Computed values

SSeSi [P3m1, #156] by hybrid DFT (HSE06) => theoretical band gap 1.34 eV
PtCdS2 [P4/mmm] by MACE-MPA-0 (machine-learned potential) => bulk modulus 110 GPa
FeNiPdPt [Pmmm, #47], -3.6% biaxial strain in the (010) plane, other dimensions held by SevenNet-0 (machine-learned potential) => energy relative to the unstrained cell 36.99 meV/atom, mean in-plane stress, positive in tension -13.67 GPa
delta-iron monoselenide by PET-OMat-S (machine-learned potential) => bulk modulus 103 GPa [experiment: FeSe (P4/nmm): bulk modulus 31 GPa (high-resolution neutron powder diffraction)]
hexagonal GaInO$_{3}$ [P6$_{3}$/mmc, #194], +3% uniaxial strain along [0001] by DFT-LDA => mean electron effective mass 0.19 electron masses
NiPtSi$_{4}$Ti$_{2}$ [Pm, #6], -1% biaxial strain in the (001) plane by DFT-LDA => density of states within about 0.2 eV of the Fermi level 0.345 states/eV per atom, energy relative to the unstrained cell 2.113 meV/atom, mean in-plane stress, positive in tension -2.185 GPa
Ga2NAs [Cm], +1% biaxial strain in the (001) plane by DFT (r2SCAN) => volume 16.7 Å³ per atom
InN$_{5}$Sc$_{2}$Y$_{2}$ [R3m, #160], -4.5% biaxial strain in the (11-20) plane by AM05 => hole mass (harmonic mean over directions) 0.731 m_e, energy relative to the unstrained cell 68.49 meV/atom, mean in-plane stress, positive in tension -20.23 GPa
Al$_{2}$La$_{3}$O$_{9}$Ti [P4/mmm, #123] by vdW-DF-C09 => theoretical band gap 0.00 eV
MgCdZn2O4 [Pm], +1% uniaxial strain along [001] by DFT-LDA => volume 12.5 Å³ per atom
arsenopyrite (iron arsenide sulfide), -4.5% biaxial strain in the (100) plane, other dimensions held by DFT (PBE) (remark: doubtful) => mean electron effective mass 2.09 electron masses
In2GaAlO4 [P-6m2] by MACE-MPA-0 (machine-learned potential) => shear modulus (Hill average) 64.50 GPa, Young's modulus (Hill average) 166.3 GPa, elastic constant C11 243.5 GPa, elastic constant C12 98.59 GPa, elastic constant C13 35.12 GPa, elastic constant C33 360.5 GPa
SnSi2Ge3 [Imm2], +1.2% biaxial strain in the (001) plane by DFT (PBE) => energy relative to the unstrained cell 2.507 meV/atom, mean in-plane stress, positive in tension 1.352 GPa
Cr$_{2}$NbO$_{8}$Ti [Cmmm, #65], at 4 GPa by DFT (r2SCAN) => net magnetic moment 0.42 μB per atom
Ni11Ge2Se4 [P4mm], -2.4% biaxial strain in the (001) plane by rev-vdW-DF2 => strain normal to the (001) plane 2.323 %
HfCrSb2 [P-3m1], +1% biaxial strain in the (0001) plane by DFT-LDA => volume 21.3 Å³ per atom
NiOSrTe [Cmcm, #63], at 4 GPa by DFT (PBEsol) (remark: doubtful: the average over energy may be far from the value at the Fermi level itself, and can even change the other way) => density of states within about 0.2 eV of the Fermi level 0.350 states/eV per atom
CCo$_{2}$S [Pmn2$_{1}$, #31], -1.5% biaxial strain in the (010) plane by DFT (PBE) => density of states within about 0.2 eV of the Fermi level 0.731 states/eV per atom, energy relative to the unstrained cell 5.348 meV/atom, mean in-plane stress, positive in tension -5.039 GPa
elpasolite (dipotassium sodium aluminum hexafluoride), +2% biaxial strain in the (111) plane, other dimensions held by DFT (PBEsol) => static dielectric constant 8.9
InS$_{2}$SbTe [Imm2, #44] by DFT (PBEsol) => theoretical band gap 0.26 eV
Ba$_{2}$NbO$_{6}$Ti [P4/mmm, #123] by MACE-MPA-0 (machine-learned potential) => bulk modulus 158 GPa
STe$_{2}$Zn$_{3}$ [C222, #21], -2.4% biaxial strain in the (001) plane by DFT (PBEsol) => hole mass (harmonic mean over directions) 0.226 m_e, energy relative to the unstrained cell 7.586 meV/atom, mean in-plane stress, positive in tension -1.958 GPa
nitratine (nitrate of soda) [R$\bar{3}$c, #167] by DFT-LDA => mean electron effective mass 2.30 electron masses
GeSiSn [Cm, #8], +1.6% biaxial strain in the (100) plane, other dimensions held by GFN1-xTB (tight binding) (remark: without LO-TO splitting) => highest zone-center phonon frequency 357 cm⁻¹